DFT results

## Tl2Ag2GeTe4 (#42)
HSE06 with spin-orbit coupling results
difference between the direct and fundamental band gaps (HSE06+SOC): 0.20 eV
HSE06 energy gap without minus with spin-orbit interaction: 0.17 eV
non-SOC HSE06 bandgap: 0.53 eV